We ran r2SCAN+U on LiTl2PuF6 (Pmmn, orthorhombic) and found that its nearest neighbours (Li–F) is 1.86 Å, its nearest neighbours (Pu–F) is 2.24 Å and its nearest neighbours (Tl–F) is 2.61 Å.

We ran r2SCAN meta-GGA on MgTiIrIn (F-43m) and found that its energy above hull is 65 meV/atom, its cohesive energy is 4.47 eV/atom, its density is 9.50 g/cm³ and its formation energy with spin-orbit coupling is -0.485 eV/atom.